{"compound": "interstitial H near the interface of amorphous HfO2 on amorphous In2O3", "system": "0.6 Å into the amorphous In2O3 from interface 1, bonded to 1 O at charge +1, bonded to 2 Hf + 1 In at charge -1", "method": "HSE06", "remark": "one site in one model; shallow levels aren't counted; its depth differs with its charge", "q for E_VBM ≤ EF ≤ E_CBM in a-In2O3 [e]": 1}